Computed values

formula & space group & case & functional & total spin population on the Hf atoms [electrons] & total spin population on the O atoms [electrons] & total spin population on the W atoms [electrons] & total spin population on the Zr atoms [electrons] \\
\hline
monoclinic HfO2 & P21/c & W on Hf's site next to Zr on Hf's site, charge 0, spin 1, about C1 symmetry & r2SCAN on HSE06 geometries & 0.07 & 0.45 & 1.47 & 0.02 \\